Calculated properties

spinel MgSc2Se4 (#227) was studied in a calculation of effective masses (r2SCAN on HSE06's structure, without spin-orbit coupling), where its mean hole mass equals 0.85 mₑ, its density-of-states mass of the electrons equals 0.53 mₑ, its electron mass in the lightest direction equals 0.57 mₑ, its electron mass in the heaviest direction equals 0.57 mₑ, its electrons' distance to the next band at their edge equals 0.21 eV and its density-of-states mass of the holes equals 1.99 mₑ.

PaPtP (Cc) was studied in r²SCAN, where its density equals 13.23 g/cm³ and its cohesive energy equals 6.34 eV/atom.

rhombohedral Li3Sn (#166) was studied in r²SCAN, where its share of sunlight that a flat surface absorbs equals 53 %, its plasmonic quality −ε1/ε2 at 800 nm equals 0.00, its reflectance at 800 nm equals 44 %, its transmittance of daylight through a film 10 nm thick equals 45 %, its contrast of the reflectance between polarisations at 800 nm equals 13 points and its ratio of the second-greatest to the greatest of the three principal plasma energies equals 1.

Within isotropic Eliashberg theory in PBEsol, orthorhombic HfReTc (#74) is found to have a superconducting temperature by isotropic Eliashberg theory of 14.0 K.